Computed values

Q: What does r²SCAN give for the Pr2Ta2O7Cl2 (010) surface in C2/m (outermost layer Pr2Ta2O7Cl2, subsurface Pr2Ta2O7Cl2) (remark: 4f levels left out)?
A: The occupied surface-state energy referenced to the valence band top is 0.29 eV, the bulk CBM minus lowest unoccupied surface-state energy is 0.35 eV and the tensile surface stress τ averaged over in-plane directions is 1.5 N/m.

Task: estimate the r²SCAN result for the Pr2Be2GeO7 (101) surface in P-421m (outermost layer Pr, subsurface 2 O) (remark: 4f levels left out).
Answer: occupied surface-state energy referenced to the valence band top 0.54 eV, bulk CBM minus lowest unoccupied surface-state energy 0.18 eV and tensile surface stress τ averaged over in-plane directions -0.3 N/m

Task: estimate the r²SCAN+U result for the (010) surface of NiC2O4 in P21/c (ending in 2 O over C).
Answer: occupied surface-state energy referenced to the valence band top 0.37 eV and tensile surface stress τ averaged over in-plane directions 0.7 N/m

Q: What does r²SCAN give for the (11-20) surface of Ba7Zr(BO3)6 in R-3 (ending in half a plane of Ba2O2 over Ba)?
A: The occupied surface-state energy referenced to the valence band top is 0.17 eV and the tensile surface stress τ averaged over in-plane directions is 0.7 N/m.

Q: What does r²SCAN+U give for the pyroxene NaGe2VO6 (110) surface (outermost layer O, subsurface VO)?
A: The occupied surface-state energy referenced to the valence band top is 0.53 eV and the tensile surface stress τ averaged over in-plane directions is 0.9 N/m.

Task: estimate the r²SCAN+rVV10 result for the Ba2OTe (100) surface in P4/nmm (outermost layer Ba2OTe, subsurface Ba2OTe).
Answer: occupied surface-state energy referenced to the valence band top 0.29 eV and tensile surface stress τ averaged over in-plane directions 0.8 N/m

Q: What does r²SCAN+rVV10 give for the GeF2 (120) surface in Pnma (outermost layer F, subsurface Ge)?
A: The occupied surface-state energy referenced to the valence band top is 0.21 eV and the tensile surface stress τ averaged over in-plane directions is 0.0 N/m.

Q: What does r²SCAN give for the orthorhombic In2W3O12 (010) surface (outermost layer 4 O, subsurface W and 2 W)?
A: The occupied surface-state energy referenced to the valence band top is 2.56 eV and the tensile surface stress τ averaged over in-plane directions is 0.3 N/m.

Q: What does r²SCAN+rVV10 give for the (110) surface of K3GdAs2S8 in C2/c (ending in K over As)?
A: The occupied surface-state energy referenced to the valence band top is 0.52 eV and the tensile surface stress τ averaged over in-plane directions is 0.2 N/m.

Q: What does r²SCAN+U+rVV10 give for the C4H20MnN4O18V6 (001) surface in P-1 (outermost layer O (out of V2OH), subsurface V, half a plane of O, O, OH, OH2, CH, V2H (out of V2OH) and CNH)?
A: The occupied surface-state energy referenced to the valence band top is 0.34 eV and the tensile surface stress τ averaged over in-plane directions is 0.3 N/m.

Task: estimate the r²SCAN+U result for a (011) slab of Sr2Mn(PO4)(P2O7) in P21/c (outermost layer SrO4, subsurface O).
Answer: occupied surface-state energy referenced to the valence band top 0.33 eV, bulk CBM minus lowest unoccupied surface-state energy 0.21 eV and tensile surface stress τ averaged over in-plane directions 1.1 N/m

Task: estimate the r²SCAN+U result for the FeAl2F9 (01-11) surface in P-3m1 (outermost layer half a plane of F, subsurface FeAl2F6).
Answer: occupied surface-state energy referenced to the valence band top 1.96 eV and tensile surface stress τ averaged over in-plane directions 0.9 N/m

Q: What does r²SCAN give for the cubic perovskite SrHfO3 (110) surface (outermost layer half a plane of O, subsurface SrHfO)?
A: The occupied surface-state energy referenced to the valence band top is 0.11 eV and the tensile surface stress τ averaged over in-plane directions is 1.2 N/m.

Task: estimate the r²SCAN result for the LaMnSbO (101) surface in P4/nmm (outermost layer Sb, subsurface MnO).
Answer: occupied surface-state energy referenced to the valence band top 0.52 eV and tensile surface stress τ averaged over in-plane directions 0.5 N/m

Q: What does r²SCAN give for the SrTiSi2O7 (010) surface in Cmcm (outermost layer Sr, subsurface 4 O)?
A: The occupied surface-state energy referenced to the valence band top is 0.25 eV and the tensile surface stress τ averaged over in-plane directions is -0.9 N/m.

Q: What does r²SCAN+rVV10 give for the AgC2N3 (010) surface in Pnma (outermost layer AgC2N3, subsurface AgC2N3)?
A: The occupied surface-state energy referenced to the valence band top is 0.10 eV and the tensile surface stress τ averaged over in-plane directions is 0.1 N/m.